K3TlNp2O9 (P-3m1) was studied in r²SCAN shifted to the HSE06 gap, where its direct absorption onset at α = 1 μm⁻¹ equals 3.94 eV, its calculated absorption onset relative to the band gap equals 1.05 eV, its direct absorption onset at α = 10 μm⁻¹ equals 4.23 eV, its direct contribution to the absorption coefficient at 589 nm equals 0.00 per μm and its maximum theoretical PV efficiency for a 0.5-micrometer-thick absorber (direct absorption only) equals 0.1 %. InBr (indium(I) bromide) (Cmcm) was studied in r²SCAN+rVV10, where its mean Bader basin volume V<sub>Bader</sub> of In equals 27.2 Å3 and its mean Bader basin volume V<sub>Bader</sub> of Br equals 35.0 Å3. Within r2SCAN, TaZr<sub>3</sub>Sc<sub>3</sub>N<sub>8</sub> (R-3m) is found to have a C<sub>abs</sub>/V of a small sphere in water (400–700 nm) of 4.8 μm²/μm³ and a C<sub>abs</sub>/V of a small sphere in water (700–1350 nm) of 28 μm²/μm³. Within r2SCAN, YbCo2Si2 (I4/mmm) is found to have a density of states at the Fermi energy of 0.81 per eV per atom. BiNiO<sub>3</sub> (bismuth nickelate) (R3) was studied in r²SCAN+U, where its basal-plane hole effective mass equals 3.7 m0 and its c-axis hole mass m<sub>h</sub>,c equals 1.9 m0. Within r2SCAN, Co<sub>21</sub>Sc<sub>2</sub>B<sub>6</sub> (Fm-3m) is found to have a number of electrons in occupied 3d states per Sc atom of 2.0, a barycentre of the filled part of the Sc 3d band referenced to the Fermi energy of -2.43 eV, a number of electrons in occupied 3d states per Co atom of 7.8, a barycentre of the filled part of the Co 3d band referenced to the Fermi energy of -2.59 eV, a number of electrons in occupied 2p states per B atom of 2.9 and a barycentre of the filled part of the B 2p band referenced to the Fermi energy of -4.62 eV. PtNi<sub>14</sub>Ge (Amm2) was studied in r2SCAN, where its magnetization M equals 0.60 μ_B/atom. Within r²SCAN+U shifted to the HSE06 gap, URb<sub>2</sub>Cl<sub>4</sub>F<sub>2</sub> (C2/m) is found to have a direct absorption onset at α = 1 μm⁻¹ of 5.29 eV, a calculated absorption onset relative to the band gap of 1.73 eV, a direct absorption onset at α = 10 μm⁻¹ of 6.14 eV, a direct contribution to the absorption coefficient at 589 nm of 0.00 per μm and a maximum theoretical PV efficiency for a 0.5-micrometer-thick absorber (direct absorption only) of 0.0 %. IrCo<sub>3</sub>Sb<sub>12</sub> (R-3) was studied in r²SCAN + SOC, where its valence-band spin splitting equals 0.00 meV, its spin-splitting coefficient α<sub>VB</sub> equals 0.00 eV Å, its conduction-band spin splitting equals 0.00 meV and its spin-splitting strength α in the conduction band equals 0.00 eV Å. SnK<sub>2</sub>SbH (P2<sub>1</sub>/m) was studied in r²SCAN+rVV10 shifted to the HSE06 gap, where its calculated absorption onset relative to the band gap equals 0.21 eV, its direct absorption onset at α = 10 μm⁻¹ equals 2.23 eV, its direct contribution to the absorption coefficient at 589 nm equals 5.2 per μm and its maximum theoretical PV efficiency for a 0.5-micrometer-thick absorber (direct absorption only) equals 24.5 %. Tl2BaMnCl6 (P21/c) was studied in r²SCAN+U+rVV10, where its Mn-projected spin moment magnitude from a calculation with spin-orbit coupling equals 4.50 μ_B and its net spin moment μ<sub>S</sub> from a spin-orbit calculation equals 5.00 μB per formula unit. Within r²SCAN+rVV10, PdBa<sub>2</sub>P<sub>3</sub> (P2<sub>1</sub>/c) is found to have a number of electrons in occupied 5p states per Ba atom of 6.0, a barycentre of the filled part of the Ba 5p band referenced to the Fermi energy of -13.52 eV, a number of electrons in occupied 4d states per Pd atom of 9.4, a barycentre of the filled part of the Pd 4d band referenced to the Fermi energy of -3.22 eV, a number of electrons in occupied 3p states per P atom of 4.1 and a barycentre of the filled part of the P 3p band referenced to the Fermi energy of -3.29 eV. AlZnAg<sub>6</sub> (P-6m2) was studied in r2SCAN, where its volume per atom equals 16.5 Å³/atom. Ga<sub>3</sub>Pd<sub>2</sub>Sc<sub>2</sub>Ge (Cm) was studied in r2SCAN, where its second-order elastic constant C<sub>46</sub> equals 1.0 GPa. K<sub>3</sub>CmV<sub>2</sub>O<sub>8</sub> (P2<sub>1</sub>/m) was studied in r2SCAN, where its calculated E<sub>g</sub>^dir equals 3.51 eV. MnGa2Al6 (P-62m) was studied in r2SCAN, where its reflectivity at 450 nm equals 79 %, its reflectivity at 550 nm equals 75 %, its reflectivity at 633 nm equals 74 % and its reflectivity at 650 nm equals 74 %.